Calculated properties

With HSE06, we obtain for AgIn4 in I4/mmm, #139 (remark: doubtful) an electronic density of states near the Fermi level (within about 0.4 eV) of 0.325 states/eV per atom.